First-principles data

At the r2SCAN level, FrGe2F5 (I4/mmm, no. 139) (remark: without LO-TO splitting) shows a highest optical phonon frequency at Γ of 253 1/cm.
According to HSE06, MgSr2Sb2 (magnesium strontium antimonide) (P-3m1, no. 164) has a ΔHf of -0.78 eV/atom.
At the PBEsol level, Rb2PdS2 (Immm) (+1% uniaxial strain along [100], other dimensions held) shows a strain energy per atom of 0.825 meV per atom and a uniaxial stress σ (positive in tension) of 1.028 GPa.
At the r2SCAN level, Al3P2As (C222, no. 21) shows a theoretical smallest direct gap of 1.831 eV.
At the HSE06 level, YRuPO (P4/nmm, no. 129) shows an average DOS within approximately ±0.2 eV of the Fermi level of 0.216 states/eV per atom.
At the PBEsol level, Mg2NiN2 (Fmmm) (remark: doubtful: it relaxed to a cell whose proportions differ from the given one's by over 8%) shows a magnetization M of 0.00 Bohr magnetons per atom.
According to SCAN, TiNbAl intermetallic (P6_3/mmc, no. 194) has a volume per atom of 16.6 Å³/atom.
According to r2SCAN+D3(BJ), 2H-NbS2 (biaxially strained by -2.4% in the (0001) plane) has a volume per atom of 18.4 Å³/atom.
According to PBEsol, CuS (copper sulfide) (Fm-3m, no. 225) has a ρ of 5.717 g/cm3, a mean nearest-neighbour (NN) spacing of 2.403 Å, a unit-cell parameter a of 4.807 Å and a mean bond length between the Cu site and its 6 nearest neighbours of 2.403 Å. In experiments on CuS (covellite, P63/mmc), the density is 4.681 g/cm³.
At the PBEsol level, AlBP2 (P-4m2) (remark: without LO-TO splitting) shows a highest optical phonon frequency at Γ of 667 1/cm.
According to optB86b-vdW, CdI2-type TiTe2 ([1-100], [0001] shear strain component = +4.5%) has an average DOS within approximately ±0.2 eV of the Fermi level of 0.500 states/eV per atom, a mean Fermi velocity ⟨vF⟩ of 4.116 10⁵ m/s, a strain energy per atom of 3.107 meV per atom and a τ of 0.775 GPa.
According to rVV10, TiSnS4 (titanium tin sulfide) (P3m1, no. 156) (biaxially strained by -1% in the (0001) plane) has a strain energy per atom of 2.098 meV per atom and a direction-averaged in-plane stress σip (positive for tension) of -1.560 GPa.